* an O vacancy with added Cl near the interface of amorphous HfO2 on amorphous In2O3, 6.5 Å into the amorphous In2O3 from interface 1: HISS (remark: one site in one model; not checked against measurements) binding energy with respect to atomic Cl (positive = exothermic binding), q = +1 → +1 4.24 eV
* O vacancy with added Cl near the amorphous Al2O3/amorphous InGaZnO4 interface, z = 2.4 Å into amorphous InGaZnO4, with z = 0 at interface 1: HSE06 (remark: one site in one model; a nearby site is lower; a lower state of another sort isn't counted; a lower structure may be missing; not checked against measurements) binding energy with respect to atomic Cl (positive = exothermic binding) at EF = EV of amorphous InGaZnO4 0.93 eV, energy released on binding a free Cl atom, with the Fermi level at mid-gap of amorphous InGaZnO4 2.24 eV, E_bind of Cl (isolated-atom reference, positive = stable against loss of the atom), EF at the amorphous InGaZnO4 CBM 3.55 eV
* Si dangling bond (backed by three N) with added Cl near the interface of SiO2 on Si3N4, z = 6.8 Å into amorphous Si3N4, with z = 0 at interface 1: r2SCAN (remark: one site in one model; the site was built around H, so may be tight; a lower structure may be missing; not checked against measurements) binding energy with respect to atomic Cl (positive = exothermic binding), q = +1 → +1 0.60 eV, binding energy with respect to atomic Cl (positive = exothermic binding) at EF = EV of amorphous Si3N4 0.82 eV, energy released on binding a free Cl atom, with the Fermi level at mid-gap of amorphous Si3N4 2.60 eV, E_bind of Cl (isolated-atom reference, positive = stable against loss of the atom), EF at the amorphous Si3N4 CBM 2.88 eV
* regular Si-Si bond with added Cl near the SiO2/Si(001) interface (model 2), 1.9 angstroms inside the silicon from interface 1: r2SCAN (remark: one site in one model; the passivant doesn't stay bonded at the defect; not checked against measurements) energy required to remove Cl as a free atom with EF at the center of the Si bandgap 1.89 eV, Eb vs. free Cl atom (EF = EC of Si, positive if bound) 2.27 eV
* Cl-decorated •Ge≡Ge_3 center in the near-interface region of an Al2O3/Ge(001) stack, 0.5 Å into the germanium from its lower (001) interface with Al2O3 (interface 2): r2SCAN (remark: one site in one model; the site was built around H, so may be tight; a lower structure may be missing; not checked against measurements) binding energy with respect to atomic Cl (positive = exothermic binding), q = 0 → 0 2.74 eV, E_bind (isolated Cl atom reference, EF = E_VBM(Ge), > 0 if bound) 2.61 eV, energy required to remove Cl as a free atom with EF at the center of the Ge bandgap 2.48 eV, Eb vs. free Cl atom (EF = EC of Ge, positive if bound) 2.35 eV
* Si DB (Ge, O and Si back bonds) + Cl near the interface of HfO2/SiO2 with Si0.5Ge0.5(001) pseudomorphic to Si, depth 0.6 Å in Si0.5Ge0.5 from interface 1, upper Si0.5Ge0.5(001)/SiO2 interface: HISS (remark: one site in one model; the site was built around H, so may be tight; a lower structure may be missing; not checked against measurements) binding energy with respect to atomic Cl (positive = exothermic binding), q = 0 → 0 3.87 eV, binding energy relative to an isolated Cl atom (positive if bound) with the Fermi level at the valence band maximum of Si0.5Ge0.5 3.82 eV, chlorine binding energy referenced to the isolated atom (Fermi energy at the center of the Si0.5Ge0.5 bandgap, positive if favorable) 3.87 eV, binding energy relative to an isolated Cl atom with the Fermi level at the conduction band minimum of Si0.5Ge0.5 (positive = bound) 3.87 eV
* an O vacancy with added Cl near the interface of amorphous Al2O3 on amorphous InGa3Zn2O8, 0.3 Å into the amorphous InGa3Zn2O8 from interface 1: r2SCAN (remark: one site in one model; not checked against measurements) binding energy with respect to atomic Cl (positive = exothermic binding), q = +1 → +1 3.49 eV
* Cl-decorated O vacancy near the interface of amorphous SiO2 on amorphous InGaZnO4 (interface model 2), z = 0.5 Å into amorphous InGaZnO4, with z = 0 at interface 1: HSE06 (remark: one site in one model; includes a wider rearrangement of the stack; not checked against measurements) binding energy with respect to atomic Cl (positive = exothermic binding), q = +1 → +1 4.28 eV